Calculated properties

According to DFT-LDA, SrAu$_{2}$Sn$_{2}$ (No. 129) (using the SrAu$_{2}$Zn$_{2}$ cell parameters) (remark: doubtful: it relaxed to a cell whose proportions differ from the given one's by over 8%) has a calculated band gap of 0.00 eV.
According to GW (G₀W₀@r2SCAN), HfVBr$_{6}$ (No. 162) (parallel spin configuration) (remark: doubtful) has a calculated band gap of 1.96 eV.
According to DFT (PBEsol), Ca$_{3}$MgGe$_{6}$ (No. 6) has a calculated band gap of 0.00 eV.
At the WC level, tetragonal palladium sulfide (-1.2% uniaxial strain parallel to [100]) shows a calculated band gap of 0.00 eV. Experimentally, unstrained PdS (P42/m) has a band gap of 1.6 eV.